Simulation summary

With ωB97M-V/SMD//B3LYP-D4 with 12 explicit outer waters plus a DLPNO-CCSD(T) correction found without them, we obtain for the aqueous equilibrium [ZrCl(OH)3(H2O)2] ⇌ [ZrCl(OH)4(H2O)]⁻ + H⁺ (remark: the same calculation in ωB97M-V/SMD missed its lab check; the method's mean absolute error on like measurements is 1.9 log units; a species may have a lower form) a pKa at 25 °C of 6.9.

With PBE0-D3(BJ)/SMD//B3LYP-D4 with 12 explicit outer waters, we obtain for the aqueous equilibrium [AsO3(OH)]²⁻ ⇌ [AsO4]³⁻ + H⁺ (remark: the same calculation in ωB97M-V/SMD missed its lab check; the method's mean absolute error on like measurements is 2.2 log units) a pKa at 25 °C of 12.0.